compound & symmetry & system & functional & result \\
\hline
Ca2HgP2 & I4/mmm & - & PBEsol+D3 & lowest optical phonon at the zone centre (negative if imaginary) 50.10 cm⁻¹ \\
cubic Cd$_2$Ge & Fm-3m & - & DFT-PBEsol & lowest optical phonon at the zone centre (negative if imaginary) 96.70 cm⁻¹ \\
rhombohedral Sc$_2$InC & R3m & - & DFT (r2SCAN) & lowest optical phonon at the zone centre (negative if imaginary) 75.86 cm⁻¹ \\
tetragonal MnGaGe & P4/nmm & -3.6% equibiaxial strain in (100) & DFT (r2SCAN) & lowest optical phonon at the zone centre (negative if imaginary) 87.81 cm⁻¹ \\
cubic ordered VW$_{0.5}$Mo$_{0.5}$ & Fm-3m & at p = 3 GPa & SG4 & lowest optical phonon at the zone centre (negative if imaginary) 199.8 cm⁻¹ \\
monoclinic MoSn$_2$Se$_6$ & C2/m & - & rVV10 & lowest optical phonon at the zone centre (negative if imaginary) 23.85 cm⁻¹ \\
orthorhombic ordered Sr$_{0.5}$Ca$_{0.5}$IrFeGe$_2$ & C222 & - & PET-OMat-S (machine-learned potential) & lowest optical phonon at the zone centre (negative if imaginary) 72.58 cm⁻¹ \\
rhombohedral LuRhH$_6$ & R-3m & fixed LaRhH$_6$ cell & SevenNet-0 (machine-learned potential) & lowest optical phonon at the zone centre (negative if imaginary) -403.2 cm⁻¹ \\
Ga3BN2P2 & P-4m2 & - & DFT-PBEsol & lowest optical phonon at the zone centre (negative if imaginary) 114.4 cm⁻¹; mean lattice thermal conductivity at 300 K 66.50 W/(m K); lattice thermal conductivity across the c axis at 300 K 77.29 W/(m K); lattice thermal conductivity along the c axis at 300 K 44.93 W/(m K); mean lattice thermal conductivity at 300 K with a single isotope of each element 72.02 W/(m K) \\
trirutile-type MgBi$_2$O$_6$ & - & +3% strain along [001], no Poisson relaxation & PET-OMat-S+D3(BJ) (machine-learned potential) & lowest optical phonon at the zone centre (negative if imaginary) -46.28 cm⁻¹ \\
orthorhombic NaTlSSe & I2$_1$2$_1$2$_1$ & - & DFT (r2SCAN) & lowest optical phonon at the zone centre (negative if imaginary) 51.45 cm⁻¹ \\
trigonal BaTiTa$_2$O$_8$ & P-3m1 & - & PET-OMAD-S (machine-learned potential) & lowest optical phonon at the zone centre (negative if imaginary) -41.64 cm⁻¹ \\